At the r²SCAN+rVV10 level, the etch step (*O)3Si(OH) + COF2(g) → (*O)3SiF + COF(OH)(g) (COF2 replacing OH) on amorphous SiO$_{2}$ with a surface OH concentration of 4.1 × 10¹⁴ cm⁻² (starting geometry around one Si atom: Si-O bonds of 1.59, 1.61, 1.64 and 1.65 Å, in a cell of 1.45 nm²) (remark: one patch of a glass that a learned potential made; one site of one small amorphous model; the surface is metastable, as it has a lower form) shows a transition-state Bader charge of the reacting Si atom of 3.36 e, a transition-state Bader charge of the reacting O atom of -1.30 e, a transition-state Bader charge of the reacting C atom of 2.33 e and a transition-state Bader charge of the reacting F atom of -0.71 e.